Within PBEsol, Ta at the Σ13 (431)[-111] symmetric tilt grain boundary in fcc Cu (one solute atom per 0.98 nm²) (remark: only its sign in r2SCAN was checked against measurements) is found to have a Rice-Wang change in the work of separation per solute atom (negative if embrittling) (solute left where the cleavage finds it) of 1.17 eV.

Within r2SCAN, B at the Σ19 (116) symmetric tilt grain boundary about [1-10] in bcc W (0.62 nm² per solute atom) (remark: only its sign was checked against measurements) is found to have a Rice-Wang change in the work of separation per solute atom (negative if embrittling) (solute at its most stable site on either fracture surface) of 0.12 eV and a change in the work of separation per area (solute at its most stable site on either fracture surface) of 0.03 J/m².

substitutional Zn at the Rh site of the Σ5 (310)[001] symmetric tilt grain boundary in CsCl-type RhAl (0.84 nm² per solute atom) was studied in RPBE (remark: not checked against measurements), where its Rice-Wang change in the work of separation per solute atom (negative if embrittling) (solute at its most stable site on either fracture surface) equals -1.39 eV.

C at the coincidence interface of Ir(111) with O-terminated α-quartz SiO2(0001) (one solute atom per 0.83 nm², matched at 13:4 surface cells, rotated by 13.9°, SiO2 strained by -0.4% and -0.4%) was studied in PBEsol (remark: the same calculation in r2SCAN missed its lab check; an idealized interface, with no sites tried inside the SiO2; the partner has distorted; may depend strongly on the coverage; the fracture surfaces are metastable; the bare oxygen-rich face may have a lower form), where its Rice-Wang change in the work of separation per solute atom (negative if embrittling) (solute on the Ir fracture surface) equals 0.22 eV.

Within RPBE, Zr-doped Σ3 (112)[1-10] symmetric tilt grain boundary of fcc Al (0.78 nm² per solute atom) (remark: only its sign in r2SCAN was checked against measurements; may depend on the cell's size) is found to have a Rice-Wang change in the work of separation per solute atom (negative if embrittling) (solute at its most stable site on either fracture surface) of 0.69 eV.

Within RPBE, Ru substituting for Sc at the Σ11 (113)[1-10] symmetric tilt grain boundary in L12 Al3Sc (one solute atom per 1.11 nm²) (remark: not checked against measurements) is found to have a Rice-Wang change in the work of separation per solute atom (negative if embrittling) (solute at its most stable site on either fracture surface) of 0.01 eV.

the W-for-Ni substitution at the coincidence-type interphase boundary between (110)-oriented NiAl and (0001)-oriented Ru (area per solute 0.93 nm², surface cell ratio 8:15, relative rotation 30°, residual Ru strain -0.2% / -2.2%) was studied in RPBE (remark: the same calculation in r2SCAN missed its lab check; an idealized interface, with no sites tried inside the Ru; the conductor would break within itself first), where its Rice-Wang change in the work of separation per solute atom (negative if embrittling) (solute on the Ru fracture surface) equals 1.15 eV.

Within RPBE, Y at the Mo(001)/TiN(001) coincidence interface (1 solute per 0.79 nm², 8:9 surface unit cell match, twist angle 45°, TiN strain -0.7% and -0.7%) (remark: the same calculation in r2SCAN missed its lab check; an idealized interface, with no sites tried inside the TiN) is found to have a Rice-Wang change in the work of separation per solute atom (negative if embrittling) (solute on the TiN fracture surface) of 2.62 eV.

P on the Ir site at the coincidence interface between IrAl(110) and Ta-terminated TaN(0001) in the WC structure (1 solute per 1.14 nm², 9:16 surface unit cell match, twist angle 5.9°, TaN strain -0.4% and -4.2%) was studied in RPBE (remark: the same calculation in r2SCAN missed its lab check; an idealized interface, with no sites tried inside the TaN; the conductor would break within itself first), where its Rice-Wang change in the work of separation per solute atom (negative if embrittling) (solute on the IrAl fracture surface) equals -0.33 eV.

Within r2SCAN, phosphorus segregated at the Rh(111)∥Ti(0001) coincidence interface (area per solute 1.00 nm², surface cell ratio 16:13, relative rotation 13.9°, residual Ti strain 1.6% / 1.6%) (remark: this method missed its lab check; an idealized interface, with no sites tried inside the Ti; the conductor would break within itself first) is found to have a Rice-Wang change in the work of separation per solute atom (negative if embrittling) (solute on the Ti fracture surface) of -0.84 eV and a change in the work of separation per area (solute on the Ti fracture surface) of -0.13 J/m².

Zr at the coincidence interface of Ru(0001) with Ti-terminated TiN(111) (one solute atom per 1.01 nm², matched at 16:13 surface cells, rotated by 13.9°, TiN strained by 0.3% and 0.3%) was studied in RPBE (remark: the same calculation in r2SCAN missed its lab check; an idealized interface, with no sites tried inside the TiN; the conductor would break within itself first), where its Rice-Wang change in the work of separation per solute atom (negative if embrittling) (solute on the Ru fracture surface) equals -1.07 eV.

Zr at the Ir/TaN coincidence phase boundary, (111) plane of Ir against the Ta-terminated (0001) plane of WC-type TaN (1 solute per 1.02 nm², 16:13 surface unit cell match, twist angle 13.9°, TaN strain 2.7% and 2.7%) was studied in PBEsol (remark: the same calculation in r2SCAN missed its lab check; an idealized interface, with no sites tried inside the TaN; the conductor would break within itself first), where its Rice-Wang change in the work of separation per solute atom (negative if embrittling) (solute on the Ir fracture surface) equals -0.65 eV.